compound	space group	theory	shear modulus G [GPa]	modulus of elasticity [GPa]
Zr₂NiCuInSn	No. 160	DFT (LDA)	75	190
Bi₃InTe₆	No. 160	r2SCAN+rVV10	10	27
Al₂AsP	No. 122	r2SCAN+rVV10	48	121
Cd₃ZnO₄	No. 155	r2SCAN+rVV10	14	41
K₂SnCl₄	No. 9	r2SCAN+rVV10	8	20
KLa₁₂Sn₂VO₂₄	No. 146	DFT (r2SCAN)	33	88
Mg₄Cd₁₀SiTe₁₆	No. 121	r2SCAN+rVV10	13	34
ZnV₇O₁₇	No. 2	DFT (r2SCAN)	27	67